trigonal Nb2MoO6 (space group P-31m, #162) by DFT-PBEsol → calculated energy gap 0.00 eV
MoFeIr2 (space group Pmmm) by SevenNet-0 (machine-learned potential) (remark: not the ground state) → modulus of rigidity (Hill average) 82.64 GPa, Young's modulus (Voigt–Reuss–Hill average) 226.6 GPa, Poisson's ratio (Voigt–Reuss–Hill average) 0.371, polycrystalline longitudinal elastic wave velocity vl 5.071 km s⁻¹, transverse wave speed cT in a polycrystalline solid 2.296 km s⁻¹, θD^el 318.3 K
trigonal Ga2TeS (space group P3m1, #156), P3m1 order with 33% unlike pairs by DFT (LDA) (remark: doubtful: it includes the strain energy of another functional's geometry) → enthalpy of formation -0.44 eV atom⁻¹
monoclinic Al5PAs3Sb (space group C2, #5), C2 order with 50% unlike pairs by AK13 → directional harmonic mean hole mass ⟨1/mh*⟩⁻¹ 0.379 m_e